rhombohedral barium osmium fluoride (BaOsF6) (#166), (11-20) face, film 3.8 angstroms in thickness / HISS / ionization potential: 7.16 eV
Sr4PbSe5 (I4/m), (100) surface, 19.6 Å film / DFT-HSE06 / ionization potential: 4.63 eV
trigonal AlIn3N3P (#156), (11-20) face, film 3.5 angstroms in thickness / DFT-HSE06 / ionization potential: 5.91 eV
monoclinic GeSi5 (#11), (010) face, film thickness: 3.9 Å, termination: H / DFT (LDA) / ionization potential: 5.17 eV
monoclinic HgCsFCl2 (#11), (010) face, film 6.7 angstroms in thickness / MS-B86bl (remark: doubtful: the cells may differ in a second way, such as a distortion that only some of them made, so their differences needn't come from the stated change) / ionization potential: 6.04 eV
orthorhombic Ca2MgSbBi (#36), (100) face, film 9.4 angstroms in thickness / TASK / ionization potential: 3.70 eV
ZrPt4S5Se5 (Cm), sheet, 1 layer / HSE06+D3(BJ) (remark: doubtful) / ionization potential: 6.22 eV
RbLiCl2 (Cmcm), (100) surface, 8.2 Å film / DFT-HSE06 / ionization potential: 7.35 eV
tetragonal Mg2SeTe (#123), (110) face, film 17.1 angstroms in thickness / DFT (LDA) / ionization potential: 5.34 eV
tetragonal indium aluminum phosphide (InAl4P5) (#82), (100) face, film 13.1 angstroms in thickness / rMS-RPBEl / ionization potential: 5.09 eV
tetragonal PdCs2I2Cl4 (#139), (100) face, film 16.1 angstroms in thickness / HISS / ionization potential: 7.55 eV
CuIrS2, (11-20) film, about 14 Å thick (on the ordered crystal's own axes) / BLYP / ionization potential: 4.82 eV
tetragonal ZrGeO4 (#141), (110) face, film 9.5 angstroms in thickness / DFT-PBEsol / ionization potential: 7.78 eV
orthorhombic indium hafnium oxide (In2HfO5) (#63), (001) face, film 5.4 angstroms in thickness / MVS / ionization potential: 5.45 eV
orthorhombic CsPO2H2 (#62), (001) face, film 11.9 angstroms in thickness / v2-sregTM / ionization potential: 5.59 eV
Ga2SeS (P-3m1), sheet, 1 layer / HSE06@PBE (remark: doubtful) / ionization potential: 6.37 eV